Calculations on Bi4 Cd2 Si1 Sn1 (space group I-4, no. 82) with PBEsol yield an elastic-constant Debye temperature TD of 140.9 K.
With PET-OMat-S (machine-learned potential), we obtain for Pb1 Se2 Te2 Zn3 (space group Cmm2, no. 35) an elastic-constant Debye temperature TD of 172.3 K.
With PBEsol, we obtain for W1 Zr5 (space group C2/m, no. 12) an elastic-constant Debye temperature TD of 265.1 K.
With SG4, we obtain for Br4 Rb2 Se1 (space group I4/mmm, no. 139) an elastic-constant Debye temperature TD of 117.2 K.
With PET-OMat-S (machine-learned potential), we obtain for CrAg5 (space group Cmmm) an elastic-constant Debye temperature TD of 216.1 K.
Calculations on MgAgZn2 (space group I4/mmm) with PBEsol yield an elastic-constant Debye temperature TD of 268.9 K.
With PBEsol, we obtain for Ca2PdCu (space group Fm-3m) an elastic-constant Debye temperature TD of 271.2 K.
With CAM-B3LYP, we obtain for Ca2 Cs1 O5 Ta1 (space group Immm, no. 71) an elastic-constant Debye temperature TD of 436.0 K.
With PBEsol, we obtain for Ca1 O1 Te1 Zn1 (space group P6_3mc, no. 186) an elastic-constant Debye temperature TD of 280.5 K.
Calculations on Au1 Cu2 Se4 V1 (space group P-42m, no. 111) with PBEsol yield an elastic-constant Debye temperature TD of 211.8 K.
Calculations on Pd2PtSn (space group P4/mmm) with rVV10 yield an elastic-constant Debye temperature TD of 273.7 K.
Calculations on C4 Ta1 Ti2 V1 (space group P2/m, no. 10) with PBEsol yield an elastic-constant Debye temperature TD of 804.1 K.
With LDA, we obtain for Al2 As1 In2 Sb3 (space group P-4m2, no. 115) an elastic-constant Debye temperature TD of 248.4 K.
With PBEsol, we obtain for H1 Na1 P1 Rb1 (space group P3m1, no. 156) an elastic-constant Debye temperature TD of 236.4 K.
Calculations on As1 In4 P1 Sb2 (space group Cm, no. 8) with MACE-MPA-0 (machine-learned potential) yield an elastic-constant Debye temperature TD of 196.2 K.
Calculations on Hf2 Ru1 Ta1 (space group P4/mmm, no. 123) with PBEsol yield an elastic-constant Debye temperature TD of 296.5 K.